We ran PBE on tetragonal HgZnSTe (space group P-4m2) and found that its formation energy is -0.34 eV per atom.
When cubic ordered Sn0.5Ge0.5 (space group F-43m) is calculated with PBEsol, the shear modulus (Hill average) is 31.15 GPa, the Young's modulus (Hill average) is 78.20 GPa, the elastic constant C11 is 83.06 GPa, the elastic constant C12 is 38.32 GPa and the elastic constant C44 is 38.89 GPa.
We ran Tersoff (force field) on trigonal ordered Ge0.625Si0.375 (space group P3m1) (+0.8% uniaxial strain parallel to [1-100]) and found that its energy relative to the unstrained cell is 0.623 meV/atom and its uniaxial stress, positive in tension is 1.154 GPa.
When clinopyroxene MgGeO3 (space group C2/c) (+2.4% uniaxial strain parallel to [001]) is calculated with PBE, the electron effective mass is 0.36 electron masses.